First-principles data

At the PBEsol level, the band of the O-H stretch of OH bonded to Si (one mode per cell) at the reacting site before the step O-SiMe3* + ZnEt2 → O-ZnEt* + SiMe3Et (earlier: SiMe3(NMe2) binds at O-H and loses NMe2 as HNMe2) on α-cristobalite SiO2(101) with 4.9 single silanols per nm² (1.6 nm² cell) (remark: not checked against measurements; rough, from few k-points) shows a total in-plane IR intensity per cell (both components added) of 250 km/mol.
According to r²SCAN+rVV10, the band of the scissor of SiH2 bonded to Si (mixed with the scissor of SiH2 bonded to two Si; one mode per cell) at the reacting site after the step Si2H6(g) → Si2H5* + H* (at the two atoms of one dimer (bare Si and bare Si)) on adsorbate-free Si0.75Ge0.25(001)-2×1 (supercell cross-section 2.4 nm²) (remark: not checked against measurements; the product may have lower forms) has an infrared intensity per cell for polarization perpendicular to the surface of 1.2 km/mol.
According to PBEsol, the band of the free N-H stretch of hydrogen-bonded NH2 bonded to Si (one mode per cell) at the reacting site before the step N-HfCl(NH2)2* + NH3 → N-Hf(NH2)3* + HCl (earlier: HfCl4 binds at N-H and loses Cl as HCl, then NH3 replaces the grafted group's Cl with NH2, releasing HCl (twice)) on (0001) face of beta-Si3N4 carrying 6.0 NH2 sites and 6.0 NH sites per nm² (supercell cross-section 1.5 nm²) (remark: not checked against measurements) has an infrared intensity per cell for polarization perpendicular to the surface of 1.7 km/mol.
According to rev-vdW-DF2, the band of the wag of BH2 bonded to Si (one mode per cell) at the reacting site after the step BH3(g) → BH2* + H* (at the two atoms of one dimer (bare Si and bare Si)) on clean Si0.25Ge0.75(001)-2×1 (2.5 nm² cell) (remark: not checked against measurements; the product may have lower forms) has an infrared intensity per cell for polarization perpendicular to the surface of 5.4 km/mol.
At the PBEsol level, the band of the C-C stretch of CH3 bonded to C (mixed with the rock of CH3 bonded to C; the higher in wavenumber of 2 such; one mode per cell) at the reacting site before the step O-AlMe(OiPr)* + H2O → O-Al(OH)(OiPr)* + CH4 (earlier: AlMe2(OiPr) monomer binds at O-H and loses Me as CH4) on a-InGaZnO4 (6.9 OH/nm²) (supercell cross-section 1.2 nm²) (remark: not checked against measurements; one small patch, and a learned potential made the glass) shows an infrared intensity per cell for polarization perpendicular to the surface of 0.6 km/mol.
According to r²SCAN+rVV10, the band of the bend of CH bonded to two C and Ru (mixed with the antisymmetric deformation of CH3 bonded to C; C-C stretch of C bonded to two C and O; the highest in wavenumber of 4 such; one mode per cell) at the reacting site after the step Cu(acac)2 → Cu(acac)* + acac* on bare ruthenium (0001) substrate (supercell cross-section 1.0 nm²) (remark: not checked against measurements; the product may have lower forms) has an infrared intensity per cell for polarization perpendicular to the surface of 10 km/mol.
According to rev-vdW-DF2, the band of the skeletal bend at C bonded to Mo and O (mixed with the skeletal bend at Mo bonded to five C and four Cu; the highest in wavenumber of 3 such; 3 modes per cell) at the reacting site after the step Mo(CO)6 → Mo(CO)5* + CO* on bare copper (111) substrate (supercell cross-section 0.9 nm²) (remark: not checked against measurements; the product may have lower forms) has an infrared intensity per cell for polarization perpendicular to the surface of 50 km/mol.
According to PBEsol, the band of the bend of NH bonded to three Al (mixed with the Mo-O stretch of O bonded to Mo; the highest in wavenumber of 3 such; one mode per cell) at the reacting site after the step O-H* + MoO2Cl2 → O-MoO2Cl* + HCl on AlN(10-10), with one OH on each top Al and one H on each top N (0.9 nm² cell) (remark: not checked against measurements; the product may have lower forms; rough, from few k-points) has a total in-plane IR intensity per cell (both components added) of 3.0 km/mol.